r2SCAN predicts that the neutral N vacancy (V_{N}) (site 1 of 8) in In1 N8 Sc3 Y4 (space group R3m) (48-atom cell, μi = μi(pure element)) (remark: doubtful) has an E_f of 2.5 eV. mBEEF gives a (110)-oriented Cr1 Nb2 Ru1 surface (space group P4/mmm) (4.4 Å slab) an electron work function of 4.4 eV. PBEsol gives a neutral vanadium-on-La antisite in La2 Mg1 O6 V1 (space group R-3) (30-atom cell, μi = μi(pure element)) an E_f of 4.8 eV. r2SCAN+SOC gives a Ge atom occupying a Sn lattice site (Ge_{Sn}) in Bi1 Cu3 Sn2 (space group P6₃/mmc) (1-in-12 replacement) an electronic DOS in a window of about ±0.4 eV centered on the Fermi energy of 0.388 states/eV per atom. PET-OMat-S (machine-learned potential) gives C2 Ga1 Mn4 Zn1 (space group P-6m2) a formation energy from the elements of -0.2 eV/atom. r2SCAN+rVV10 predicts that a 2D sheet of Mo1 Re1 Se6 Ta1 (space group Cm) (2 monolayers) (remark: doubtful) has an EA of 4.3 eV. HSE06 gives Hf1 O6 Pb1 Sr2 (space group P2₁/c) a formation energy from the elements of -2.6 eV/atom. PET-MAD-S 1.6+D3(BJ) (machine-learned potential) gives Cd2 Cs3 Rb1 Sn2 Te8 (space group P222) a shear sound speed (polycrystalline) of 1.457 km/s and a θD from the mean sound velocity of 143.2 K. rev-vdW-DF2 gives a neutral native Pt interstitial (Ptᵢ) in Ge1 Hf1 Pt1 (space group Pnma) (24 atoms/cell) a computed highest occupied to lowest unoccupied eigenvalue gap of 0.000 eV. PBEsol gives a Sb atom occupying a Se lattice site (Sb_{Se}) (site 1 of 5) in Cd3 Mg2 Se5 (space group Cm) (1-in-15 replacement) (remark: doubtful) a substitution energy of 2.6 eV. HSE06+SOC predicts that a Te atom occupying an I lattice site (Te_{I}) in Cs1 H2 I1 (space group Pmmn) (1-in-8 replacement) (remark: doubtful: a hybrid seldom loses a moment, so this one has probably kept a false state from its start) has a computed widest band gap in the vicinity of the Fermi level of 2.893 eV, a computed highest occupied to lowest unoccupied eigenvalue gap of 1.429 eV, a total spin magnetic moment of the cell of 0.012 μ_B and a largest on-site spin moment of 0.008 μ_B. r2SCAN predicts that a Re atom occupying a Cr lattice site (Re_{Cr}) in cubic Laves phase NbCr₂ (1-in-16 replacement) has a substitution energy of -0.6 eV. PBEsol predicts that a S atom occupying a Te lattice site (S_{Te}) (site 1 of 2) in Hg1 Pb5 Te6 (space group C2/m) (1-in-24 replacement) has a length of lattice vector a of 7.785 Å, a lattice parameter b of 13.49 Å, a unit-cell edge length c of 7.842 Å, a mean distance between the dopant and its 6 nearest neighbours of 3.087 Å and a volume change per atom of -0.633 %. PBEsol predicts that the neutral H interstitial (Hᵢ) in double perovskite LiLa₂SbO₆ (40-atom cell, μi = μi(pure element)) has an E_f of 1.8 eV. PBEsol gives Cu1 La6 Se5 (space group C2/m) an electronic DOS in a window of about ±0.4 eV centered on the Fermi energy of 0.634 states/eV per atom, a Hill-averaged shear modulus GH of 32.48 GPa, an aggregate Young's modulus Y (VRH) of 84.83 GPa, a Poisson's ratio (Voigt–Reuss–Hill average) of 0.306, a longitudinal sound velocity vl (polycrystalline) of 4.205 km/s and a shear sound speed (polycrystalline) of 2.223 km/s. LDA gives a (100)-oriented Cd6 S1 Se4 Te1 surface (space group C2) (12.9 Å slab) (remark: doubtful: it includes the strain energy of another functional's geometry) a surface energy of 0.4 J/m^2.